Calculations on Ti2SiO6 (C2, no. 5) with GGA-PBEsol yield a mean distance from Si to its 4 nearest neighbours of 1.630 Å and a mean distance from Ti to its 4 nearest neighbours of 1.805 Å.
Calculations on Li2SiGeO5 (Cc) with DFT-LDA yield a mean distance from Si to its 4 nearest neighbours of 1.631 Å and a mean distance from Ge to its 4 nearest neighbours of 1.744 Å.
With r²SCAN, we obtain for Zn4Sn2SiGeN8 (P1, no. 1) a mean distance from Si to its 4 nearest neighbours of 1.759 Å.
Calculations on Sn6Ge8SiC5 (Pm) with GGA-PBEsol yield a mean distance from Si to its 4 nearest neighbours of 2.466 Å and a mean distance from C to its 4 nearest neighbours of 2.239 Å.
Calculations on SnGe3Si2N8 (Pm, no. 6) with GGA-PBE yield a mean distance from Si to its 4 nearest neighbours of 1.761 Å.
Calculations on Si3GeN4O2 (P1, no. 1) with GGA-PBE yield a mean distance from Si to its 4 nearest neighbours of 1.719 Å.
Calculations on SnSi5C6 (Cm) with r²SCAN yield a mean distance from Si to its 4 nearest neighbours of 1.910 Å.
With GGA-PBE, we obtain for SiGeCO6 (P2) a mean distance from Si to its 4 nearest neighbours of 1.618 Å and a mean distance from C to its 4 nearest neighbours of 1.389 Å.
With GGA-PBE, we obtain for Mg2GeSiN4 (Pc) a mean distance from Si to its 4 nearest neighbours of 1.772 Å.
Calculations on Si3GeO8 (C2, no. 5) with GGA-PBEsol yield a mean distance from Si to its 4 nearest neighbours of 1.622 Å and a mean distance from Ge to its 4 nearest neighbours of 1.744 Å.
Calculations on SnSiGe2O8 (C2) with r²SCAN yield a mean distance from Si to its 4 nearest neighbours of 1.622 Å and a mean distance from Ge to its 4 nearest neighbours of 1.743 Å.
Calculations on SiGe2N4 (P2_1/m, no. 11) with GGA-PBEsol yield a mean distance from Si to its 4 nearest neighbours of 1.749 Å and a mean distance from Ge to its 4 nearest neighbours of 1.836 Å.
With GGA-PBEsol, we obtain for Sn2Pb2SiGe5 (C2) a mean distance from Si to its 4 nearest neighbours of 2.419 Å and a mean distance from Pb to its 4 nearest neighbours of 2.723 Å.
With DFT-LDA, we obtain for SnSi2O6 (C2, no. 5) a mean distance from Si to its 4 nearest neighbours of 1.625 Å and a mean distance from Sn to its 4 nearest neighbours of 1.927 Å.
With GGA-PBE, we obtain for Al8C3Si2Ge (Cm, no. 8) a mean distance from Si to its 4 nearest neighbours of 2.523 Å and a mean distance from Ge to its 4 nearest neighbours of 2.570 Å.
With GGA-PBEsol, we obtain for Mg2SnSiN4 (Pc, no. 7) a mean distance from Si to its 4 nearest neighbours of 1.780 Å.